Computed values

With DFT (r2SCAN), we obtain for a Zn atom (bonded to 5 O; 3.06 Å from the defect) at an O vacancy with one H 2.9 Å away (charge -1; as H on metal; the missing O was bonded to 1 In, 1 Ga and 2 Zn; the metals nearest to the vacant site are Ga at 1.7 Å, In at 1.9 Å, Zn at 2.2 Å, Zn at 2.3 Å and In at 3.6 Å) in amorphous In-Ga-Zn oxide (In:Ga:Zn = 3:2:1) (remark: not checked against measurements; a learned potential made the glass; it may ionize in a larger cell; metals trap two of the electrons, and in HSE06 such forms are almost never as stable as charge +1; without the cell's charged background, about 0.2 eV higher per unit of positive charge; with the core hole its sign may differ) an initial-state Zn 1s binding-energy shift (relative to its element's mean in the defect-free film) of -0.15 eV and an initial-state Zn 1s binding-energy shift (relative to the same atom without the defect) of 0.07 eV.